First-principles data

* Ta2Mo [I4/mmm]: r2SCAN+rVV10 bulk elastic modulus 228 GPa
* NaNiCo3O8 [C2/m]: r2SCAN+U bulk elastic modulus 67 GPa
* ZnAlON [Pmc21]: r2SCAN+rVV10 bulk elastic modulus 175 GPa
* AlCrO3 [C2/c]: r2SCAN+U bulk elastic modulus 171 GPa
* HfTi4Te10 [P-3m1]: r2SCAN+rVV10 bulk elastic modulus 30 GPa
* Nb8Fe [I4/mmm]: r2SCAN meta-GGA bulk elastic modulus 168 GPa
* Hf5Ge3 [P63/mcm]: r2SCAN meta-GGA bulk elastic modulus 141 GPa
* MgTi5O11 [Cmc21]: r2SCAN meta-GGA bulk elastic modulus 127 GPa